Calculated properties

Si1−xSnx (x = 0.09375)/Si1−xGex (x = 0.28125) heterojunction, (001) orientation, at the in-plane lattice constant of Si
functional: HSE06+SOC
remark: the electron barrier from the first layer into the second missed its lab check
valence-band offset (Si0.90625Sn0.09375 minus Si0.71875Ge0.28125): 0.035 eV

GaN/InxAl1−xN (x = 0.375) heterojunction, (0001) orientation, at the in-plane lattice constant of ZnO
functional: HSE06+SOC
remark: this method failed a lab check: barrier for holes
valence-band offset (GaN minus In0.375Al0.625N): 0.190 eV

InxAl1−xN (x = 0.3125)/InxAl1−xN (x = 0.1875) heterojunction, (0001) orientation, at the in-plane lattice constant of GaN
functional: HSE06+SOC
remark: this method failed a lab check: barrier for holes
valence-band offset (In0.3125Al0.6875N minus In0.1875Al0.8125N): 0.166 eV

In0.1875Ga0.8125N/GaN on GaN(10−10)
functional: HSE06+SOC
remark: this method failed a lab check: barrier for holes
valence-band offset (In0.1875Ga0.8125N minus GaN): 0.168 eV